First-principles data

## polar o-Hf₀.₅Zr₀.₅O₂ co-doped on the cation sublattice with Al (6.25%) and Ta (6.25%), zero pressure, one Hf₁₄Zr₁₄Al₂Ta₂O₆₄ SQS
hybrid DFT (HSE06) results
remark: not checked against measurements
Hill bulk modulus: 184 GPa
Hill shear modulus: 100 GPa

## Gd,Si-codoped m-HfO₂ (P21/c), 12.5% Gd and 6.25% Si per cation site, compensating V_O on 3.12% of O sites, zero pressure, one Hf₂₆Gd₄Si₂O₆₂ SQS
r²SCAN+rVV10 results
remark: not checked against measurements
Hill bulk modulus: 151 GPa
Hill shear modulus: 77 GPa

## potassium-doped ZrO₂ in the polar Pca2_1 phase, K on 6.25% of cation sites with compensating V_O on 4.69% of O sites, zero pressure, one Zr₃₀K₂O₆₁ SQS
r²SCAN+rVV10 results
remark: not checked against measurements; a more distorted form of the stress-free polar phase is lower
Hill bulk modulus: 183 GPa
Hill shear modulus: 90 GPa

## polar orthorhombic (Pca21) Hf0.75Zr0.25O2 with La on 6.25% of the cation sites and compensating vacancies on 1.56% of the O sites, stress-free, one quasi-random Hf23Zr7La2O63 cell
DFT (LDA) results
remark: not checked against measurements
Hill bulk modulus: 218 GPa
Hill shear modulus: 105 GPa

## Hf₀.₂₅Zr₀.₇₅O₂ in the polar orthorhombic phase (space group Pca2_1, No. 29) with uncompensated V_O on 3.12% of O sites, zero pressure, one Zr₂₄Hf₈O₆₂ SQS
r²SCAN+rVV10 results
remark: not checked against measurements
Hill bulk modulus: 206 GPa
Hill shear modulus: 109 GPa

## Pca21-phase ZrO₂ doped with 6.25% La and 3.12% Si (cation-site basis) and containing 1.56% compensating O vacancies (O-site basis), zero pressure, one Zr₂₉La₂SiO₆₃ SQS
hybrid DFT (HSE06) results
remark: not checked against measurements; the polar phase is strongly distorted; uncertain, as one strain is very soft
Hill bulk modulus: 167 GPa
Hill shear modulus: 73 GPa

## polar orthorhombic (Pca21) Hf0.5Zr0.5O2 with Fe on 12.5% of the cation sites and compensating vacancies on 3.12% of the O sites, stress-free, one quasi-random Hf14Zr14Fe4O62 cell
r²SCAN+rVV10 results
remark: not checked against measurements
Hill bulk modulus: 184 GPa
Hill shear modulus: 87 GPa

## polar o-HfO₂ co-doped on the cation sublattice with La (12.5%) and Nb (12.5%), zero pressure, one Hf₂₄La₄Nb₄O₆₄ SQS
DFT-PBEsol results
remark: not checked against measurements
Hill bulk modulus: 151 GPa
Hill shear modulus: 82 GPa

## polar orthorhombic (Pca21) ZrO2 with uncompensated vacancies on 1.56% of the O sites, stress-free, Zr32O63 cell
DFT (LDA) results
remark: not checked against measurements
Hill bulk modulus: 219 GPa
Hill shear modulus: 108 GPa

## lead-doped ZrO₂ in the polar Pca2_1 phase, Pb on 3.12% of cation sites with compensating V_O on 1.56% of O sites, zero pressure, one Zr₃₁PbO₆₃ SQS
DFT-PBEsol results
remark: not checked against measurements
Hill bulk modulus: 193 GPa
Hill shear modulus: 97 GPa

## polar orthorhombic (Pca21) Hf0.5Zr0.5O2 with S on 6.25% of the anion sites, zero pressure, one Hf₁₆Zr₁₆O₆₀S₄ SQS
hybrid DFT (HSE06) results
remark: not checked against measurements
Hill bulk modulus: 199 GPa
Hill shear modulus: 92 GPa

## Pca21-phase HfO₂ doped with 6.25% Y and 3.12% Si (cation-site basis) and containing 1.56% compensating O vacancies (O-site basis), zero pressure, one Hf₂₉Y₂SiO₆₃ SQS
hybrid DFT (HSE06) results
remark: not checked against measurements
Hill bulk modulus: 200 GPa
Hill shear modulus: 100 GPa